| Compound | Symmetry | System | Theory | Remark | Result |
|---|---|---|---|---|---|
| ordered In₀.₅Ga₀.₅S | P6₃mc | - | vdW-DF-cx | - | orientationally averaged effective hole mass (harmonic average) 0.322 m0 |
| cubic strontium chloride | - | +2% isotropic strain within the (001) plane | PBE | - | orientationally averaged effective hole mass (harmonic average) 1.101 m0; strain energy Es 5.258 meV atom⁻¹; mean in-plane stress σ∥ (positive = tensile) 1.407 GPa |
| PbGe₃Si₂N₈ | Pm | under uniaxial strain of -3.6% in the [010] direction, other dimensions fixed | PBE | doubtful | orientationally averaged effective hole mass (harmonic average) 1.553 m0; strain energy Es 20.03 meV atom⁻¹ |
| AgAu₃O₂ (silver gold oxide) | R-3m | +0.75% isotropic strain within the (0001) plane | TPSS | - | orientationally averaged effective hole mass (harmonic average) 0.355 m0; strain energy Es 0.289 meV atom⁻¹; mean in-plane stress σ∥ (positive = tensile) 0.396 GPa |
| ordered Sn₀.₂Si₀.₈C | I-4m2 | +1.5% isotropic strain within the (100) plane | GFN1-xTB (tight binding) | - | orientationally averaged effective hole mass (harmonic average) 0.807 m0; strain energy Es 7.005 meV atom⁻¹; mean in-plane stress σ∥ (positive = tensile) 6.314 GPa |
| ordered OsGe₀.₂₅Si₀.₇₅ | R3 | -3% isotropic strain within the (11-20) plane | LDA | doubtful: the gap is so narrow that the bands may be inverted | orientationally averaged effective hole mass (harmonic average) 1.155 m0 |
| InGa₂P₂As | Imm2 | - | PBEsol | - | orientationally averaged effective hole mass (harmonic average) 0.128 m0 |
| ordered Sc₀.₇₅Al₀.₂₅N | Pm | at the lattice parameters of In₃AlN₄ | r²SCAN | doubtful | orientationally averaged effective hole mass (harmonic average) 2.493 m0 |